Calculated properties

formula & system & method & remark & result \\
\hline
nitrogen dangling bond with three Al neighbours plus an added F atom, near the interface of an Al$_2$O$_3$ on Al$_{0.25}$Ga$_{0.75}$N(0001) stack & 1.3 Å into the Al$_{0.25}$Ga$_{0.75}$N from its (000-1) nitrogen-face interface with Al$_2$O$_3$ (interface 2) & DFT-HSE06 & one site in one model; the site was built around H, so may be tight; a lower structure may be missing; the passivant doesn't stay bonded at the defect; the defect moves or rebonds away from this site; not checked against measurements & ΔE(passivation) with F$_2$ molecules as the source or sink of atoms, for ε$_F$ at midgap in Al$_{0.25}$Ga$_{0.75}$N (negative values exothermic) -1.57 eV; energy of passivation by HF with release of 1/2 H$_2$ (exothermic if negative), Fermi level at mid-gap of Al$_{0.25}$Ga$_{0.75}$N 1.33 eV \\
N dangling bond (backed by three Si) with added F near the interface of Si3N4 on Si(111) & d$_{int}$ = 5.1 Å (in a-Si$_3$N$_4$, from interface #1) & DFT-r2SCAN & one site in one model; the site was built around H, so may be tight; a lower structure may be missing; not checked against measurements & passivation reaction energy ΔE$_r$ (products minus reactants, F$_2$ molecules as the atom reservoir, E$_F$ at mid-gap of Si) 0.65 eV; defect passivation energy with HF as the reactant and 1/2 H$_2$ as the byproduct (Fermi energy at the center of the silicon bandgap, negative if exothermic) 3.46 eV \\
regular Si-Si bond with an added F atom near the SiO$_2$/Si$_{0.75}$Ge$_{0.25}$(001) interface, Si$_{0.75}$Ge$_{0.25}$ strained to Si & distance from interface 1 into the Si$_{0.75}$Ge$_{0.25}$: 1.6 Å & DFT-HSE06 & one site in one model; not checked against measurements & ΔE(passivation) with F$_2$ molecules as the source or sink of atoms, for ε$_F$ at midgap in Si$_{0.75}$Ge$_{0.25}$ (negative values exothermic) -2.95 eV; energy of passivation by HF with release of 1/2 H$_2$ (exothermic if negative), Fermi level at mid-gap of Si$_{0.75}$Ge$_{0.25}$ -0.04 eV \\
oxygen-vacancy–fluorine complex near the interface of o-Hf$_{0.5}$Zr$_{0.5}$O$_2$(100) grown on a-Al$_2$O$_3$ & d$_{int}$ = 0.0 Å (in a-Al$_2$O$_3$, from interface #1) & DFT-r2SCAN & one site in one model; a lower structure may be missing; not checked against measurements & passivation energy referenced to molecular F$_2$, negative when exothermic, with E$_F$ at mid-gap of orthorhombic Hf$_{0.5}$Zr$_{0.5}$O$_2$ -4.84 eV; passivation reaction energy (negative if exothermic) from HF, releasing 1/2 H2 (Fermi level at mid-gap of orthorhombic Hf0.5Zr0.5O2) -2.02 eV \\
As vacancy with extra F near the As-terminated In$_{0.5}$Ga$_{0.5}$As(001)/Al$_2$O$_3$ interface & distance from interface 1 1.1 Å, within In$_{0.5}$Ga$_{0.5}$As, upper (001) face ending in As and adjoining Al$_2$O$_3$ & DFT-HSE06 & one site in one model; not checked against measurements & ΔE(passivation) with F$_2$ molecules as the source or sink of atoms, for ε$_F$ at midgap in In$_{0.5}$Ga$_{0.5}$As (negative values exothermic) -4.71 eV; energy of passivation by HF with release of 1/2 H$_2$ (exothermic if negative), Fermi level at mid-gap of In$_{0.5}$Ga$_{0.5}$As -1.80 eV \\
missing O atom with 2 F atoms added, near the boundary of amorphous La$_2$O$_3$ on amorphous SiO$_2$ & d$_{int}$ = 1.8 Å (in a-La$_2$O$_3$, from interface #1) & DFT-r2SCAN & one site in one model; the defect moves or rebonds away from this site; a lower structure may be missing; includes a wider rearrangement of the stack; not checked against measurements & passivation energy with respect to molecular F$_2$ for E$_F$ at midgap of amorphous La$_2$O$_3$ (exothermic < 0) -9.46 eV; passivation energy from 2 HF with H$_2$ as by-product, negative when exothermic, Fermi level mid-gap in amorphous La$_2$O$_3$ -3.82 eV \\
O vacancy complexed with added fluorine near the interface of a GeO$_2$ film with its Ge(001) substrate & d$_{int}$ = 0.4 Å (in a-GeO$_2$, from interface #1) & DFT-r2SCAN & one site in one model; not checked against measurements & passivation reaction energy ΔE$_r$ (products minus reactants, F$_2$ molecules as the atom reservoir, E$_F$ at mid-gap of Ge) -3.56 eV; defect passivation energy with HF as the reactant and 1/2 H$_2$ as the byproduct (Fermi energy at the center of the germanium bandgap, negative if exothermic) -0.74 eV \\
threefold-coordinated Si site (two Si neighbors, one O neighbor) with F added to its dangling bond near the HfSiO$_4$/Si(001) boundary & distance from interface 1 0.7 Å, within Si, upper (001) face adjoining HfSiO$_4$ & DFT-HSE06 & one site in one model; the site was built around H, so may be tight; a lower structure may be missing; not checked against measurements & passivation reaction energy ΔE$_r$ (products minus reactants, F$_2$ molecules as the atom reservoir, E$_F$ at mid-gap of Si) -5.25 eV; defect passivation energy with HF as the reactant and 1/2 H$_2$ as the byproduct (Fermi energy at the center of the silicon bandgap, negative if exothermic) -2.35 eV \\
O vacancy with added 2 F near the interface of amorphous Al2O3 on SnO(001) & d$_{int}$ = 1.1 Å (in a-Al$_2$O$_3$, from interface #1) & HSE06+D3(BJ) & one site in one model; not checked against measurements & ΔE(passivation) with F$_2$ molecules as the source or sink of atoms, for ε$_F$ at midgap in SnO (negative values exothermic) -10.81 eV; passivation reaction energy (negative if exothermic) from 2 HF, releasing H2 (Fermi level at mid-gap of SnO) -5.00 eV \\
V_O–2F complex near the interface of m-HfO$_2$(001) on a-SiO$_2$ & d$_{int}$ = 2.0 Å (in a-SiO$_2$, from interface #1) & DFT-HSE06 & one site in one model; not checked against measurements & passivation reaction energy (negative if exothermic) exchanging atoms with F2 molecules (Fermi level at mid-gap of monoclinic HfO2) -7.62 eV; passivation reaction energy (negative if exothermic) from 2 HF, releasing H2 (Fermi level at mid-gap of monoclinic HfO2) -1.81 eV \\
As vacancy–F complex in the interface region of Al$_2$O$_3$ on the Ga-terminated (001) surface of GaAs & 1.7 Å into the GaAs from interface 1, its upper cation-terminated (001) face against Al$_2$O$_3$ & HISS & one site in one model; the defect moves or rebonds away from this site; includes a wider rearrangement of the stack; a lower state of another sort isn't counted; its depth differs with its charge; not checked against measurements & ΔE(passivation) with F$_2$ molecules as the source or sink of atoms, for ε$_F$ at midgap in GaAs (negative values exothermic) -4.55 eV; energy of passivation by HF with release of 1/2 H$_2$ (exothermic if negative), Fermi level at mid-gap of GaAs -1.50 eV \\